DFT results

## a-InZnO (In:Zn = 1:2), O atom (of those within 4 Å) whose 1s level changes most at an O vacancy (charge 0)
r2SCAN with a full core hole results
remark: such values missed their lab check; a learned potential made the glass; some sites may ionize in a larger cell; some sites aren't minima in HSE06; some sites include a lasting rearrangement of the glass
average O K-edge NEXAFS onset energy (9 sites each bonded to 1 In and 3 Zn, 0.25 Mb cross-section criterion, 1 eV broadening, aligned using the experimental ZnO peak): 531.68 eV
O K-edge XAS centroid (528–548 eV, 1 eV broadening, calibrated to the measured ZnO peak, averaged over 26 sites): 538.47 eV
centre of gravity of the oxygen K-edge X-ray absorption from 528 to 548 eV, with 1 eV broadening and the energy scale set by the measured ZnO peak, smallest of 26 site values: 538.15 eV
max E_centroid across 26 sites for O K-edge XAS (528–548 eV, 1 eV broadening, calibrated on the measured ZnO peak): 538.79 eV
1σ scatter in the centre of gravity of the oxygen K-edge absorption among 26 sites: 0.19 eV
centroid of the O K-edge X-ray absorption spectrum from 528 to 548 eV, broadened by 1 eV, aligned to the experimental peak of ZnO and averaged over the 8 O sites coordinated by 2 In and 2 Zn: 538.38 eV

## a-GaZnO (Ga:Zn = 1:1), O atom (neighbours Ga at 1.92 Å (which has 4 O), Ga at 1.95 Å (4 O), Ga at 1.98 Å (4 O), Zn at 2.22 Å (4 O)), defect-free, quenched sample 5, 1 eV broadening, energy scale calibrated to ZnO's measured peak
r2SCAN with half a core hole results
remark: such values missed their lab check; a learned potential made the glass
O K-edge absorption threshold (taken at a cross-section of 0.25 Mb): 533.44 eV
O K-edge absorption centroid position in the 528–548 eV window: 538.84 eV
O K-edge NEXAFS peak position (1st of 2): 535.8 eV
energy of the 2nd of 2 peaks in the O K-edge XANES: 537.7 eV